Within HSE06+D3(BJ), an S vacancy with added 2 F near the interface of amorphous HfO2 on monolayer MoS2 (1.5 Å into the monolayer MoS2 from interface 1) (remark: one site in one model; the defect moves or rebonds away from this site; includes a wider rearrangement of the stack; not checked against measurements) is found to have a binding energy (positive if bound) relative to 2 separate atoms of interstitial F 0.3 Å into the monolayer MoS2 (Fermi level at the VBM of monolayer MoS2) of 3.30 eV.